crystal & space group & case & method & remark & result \\
\hline
CdAlGaSe3Te & P1 & - & PBEsol & - & volume 26.9 Å³ per atom \\
ZrSiC2 & #186 & - & PET-OMat-S (machine-learned potential) & - & formation energy -0.01 eV per atom \\
Rb2InBiI6 & R3 & at 3 GPa & TASK & - & calculated smallest direct gap 1.690 eV \\
AlSc3Ru2 & #123 & - & revTPSS & doubtful: it includes the strain energy of another functional's geometry & formation energy -0.55 eV per atom \\
InGa2P2As & #119 & +2.4% isotropic strain within the (001) plane & SCAN0 & - & calculated smallest direct gap 1.990 eV \\
RhAuAg4 & #47 & - & r²SCAN & - & bulk modulus 126 GPa \\
Ba2Ca4Se5S & C2 & - & r²SCAN & - & hole mass (harmonic mean over directions) 0.487 m_e; highest zone-centre vibration of the computed cell 220.1 cm⁻¹ \\
Au3CuAg2 & C2/m & +1.5% uniaxial strain along [010] & MGGAC & - & density of states within about 0.2 eV of the Fermi level 0.261 states/eV per atom \\
Be2Zn3S3Te2 & #160 & - & SG4 & - & electron effective mass 0.19 electron masses \\
LaCu2In3 & #191 & - & LDA & - & density of states within about 0.2 eV of the Fermi level 0.350 states/eV per atom \\
BaSrPCl & #160 & - & HSE06 & - & electron effective mass 0.49 electron masses \\
CoV & #221 & - & vdW-DF2 & without LO-TO splitting & highest zone-center phonon 183 cm⁻¹ \\